Computed values

When Pb$_{2}$InSe$_{2}$Cl in P3m1 is calculated with r2SCAN+rVV10, the E$_{form}$ is -0.75 eV atom⁻¹.
We ran DD-RSH-CAM with spin-orbit coupling on Tl$_{3}$BiF$_{6}$ in R3 and found that its theoretical smallest vertical gap relative to the band gap E$_{g}$, both from DD-RSH-CAM is 0.27 eV.
We ran rev-vdW-DF2 on NaH2S(SeH) in Cc and found that its theoretical smallest direct gap is 2.65 eV.
When Rb$_{2}$PtS$_{2}$ in Immm (temperature: 300, bands: hse06, carriers: holes, doping: 19) is calculated with phonons at Γ and the response to a field (r2SCAN), the total (electronic + ionic) dielectric constant passed to AMSET is 8.2 and the effective polar phonon energy is 17 meV.
When CsRbBr$_{4}$Cl$_{2}$ in Pmn2$_{1}$ is calculated with r2SCAN+rVV10, the E$_{form}$ is -1.21 eV atom⁻¹.
When Lu2Ni2Pb in Cmmm is calculated with r2SCAN+rVV10, from the Fermi surface, the mean plasma energy ħω_p is 4.50 eV.
When SrZnSn2O6 in R3 is calculated with DFT-r2SCAN, the electron effective mass m* is 0.36 m_e.
When cubic antiperovskite Sr$_{3}$BiN is calculated with DFT-HSE06, the magnetic moment per atom is 0.00 Bohr magnetons per atom.
We ran anisotropic Eliashberg theory in PBEsol on CuZnSb in F-43m and found that its anisotropic Eliashberg T$_{c}$ is 0.3 K.
We ran PBEsol, quasi-harmonic to first order on Ni$_{3}$Si$_{7}$P$_{10}$ in Pmm2 and found that its average linear thermal expansion coefficient at 300 K (PBEsol) is 3.2 ppm/°C, its DFT-PBEsol average linear TEC in the range 300–1000 K is 4.4 ppm/°C, its Grüneisen γ (PBEsol, 300 K) is 0.52 and its thermal pressure coefficient αK_T at 300 K (PBEsol) is 1.04 MPa/K.
When NaTaS$_{3}$ in Pnma is calculated with DFT-r2SCAN, the electron effective mass m* is 0.19 m_e.
When CeNiAsN in P4/nmm is calculated with DFT-r2SCAN, the E$_{form}$ is -1.14 eV atom⁻¹.
We ran r2SCAN+rVV10 on Cu$_{4}$GeS$_{4}$ in P2$_{1}$/c and found that its magnetic moment per atom is 0.00 Bohr magnetons per atom.
When LuZnSn in P6$_{3}$/mmc is calculated with DFT-r2SCAN, the cell volume per atom is 22.0 Å^3/atom.
We ran DFT-r2SCAN on Na5Pb3Sb in P63/mcm and found that its theoretical electronic band gap is 0.00 eV.
We ran DFT-HSE06 on K3BAs2 in C2/c and found that its theoretical smallest direct gap is 2.40 eV.